Calculated properties

IrCl(ads) → Ir(ads) + Cl(ads) on Si-covered Ir(111) (16.5 Si atoms/nm²), 1.03 nm² cell
functional: rev-vdW-DF2
remark: the layer has a lower arrangement that the search missed; the saddle has no imaginary mode on a rigid slab; the surface itself rearranges; counts from the reactant's rearranged layer; the top may be too high, as its layer is in a higher form than the reactant's; the layer is metastable
TS Ir···Cl distance (bond cleavage): 2.45 Å
net adsorbate charge at the transition state from Bader analysis: -1.73 e
zero-point energy correction to the forward activation energy: -0.01 eV